Calculations on Co$_8$Sn (I4/mmm, No. 139) with DFT (r2SCAN) (remark: metallic, and in good metals electrons carry most of the heat) yield an electronic thermal conductivity at room temperature from the Wiedemann–Franz law (PBEsol) of 120 W/m·K, a Pugh's ductility index (B/G) of 2.14, a speed of longitudinal sound waves of 5.65 km/s, a sound velocity v$_T$ (shear mode) of 3.03 km/s, an average elastic wave velocity v$_m$ of 3.38 km/s, a Debye characteristic temperature of 442 K and a minimum lattice contribution to the thermal conductivity of 1.3 W/m·K. Calculations on Rh$_3$Sn (Pm$\bar{3}$m, No. 221) with DFT (r2SCAN) (remark: metallic, and in good metals electrons carry most of the heat) yield a Wiedemann–Franz electronic thermal conductivity at room temperature of 34 W/m·K, a Pugh's ductility index (B/G) of 3.09, a speed of longitudinal sound waves of 5.21 km/s, a sound velocity v$_T$ (shear mode) of 2.48 km/s, an average elastic wave velocity v$_m$ of 2.79 km/s, a Debye characteristic temperature of 336 K and a minimum lattice contribution to the thermal conductivity of 0.93 W/m·K. With DFT (r2SCAN), we obtain for CaPd4Si2 (P42/mnm) (remark: metallic, and in good metals electrons carry most of the heat) a Wiedemann–Franz electronic thermal conductivity at room temperature of 33 W/m·K, a Pugh's ductility index (B/G) of 2.99, a speed of longitudinal sound waves of 5.20 km/s, a sound velocity v$_T$ (shear mode) of 2.50 km/s, an average elastic wave velocity v$_m$ of 2.81 km/s, a Debye characteristic temperature of 330 K and a minimum lattice contribution to the thermal conductivity of 0.88 W/m·K. With DFT (r2SCAN), we obtain for Zr2NiGa3 (Cm) (remark: metallic, and in good metals electrons carry most of the heat) a Wiedemann–Franz electronic thermal conductivity at room temperature of 18 W/m·K, a Pugh's ductility index (B/G) of 1.76, a speed of longitudinal sound waves of 5.58 km/s, a sound velocity v$_T$ (shear mode) of 3.17 km/s, an average elastic wave velocity v$_m$ of 3.53 km/s, a Debye characteristic temperature of 412 K and a minimum lattice contribution to the thermal conductivity of 1.0 W/m·K.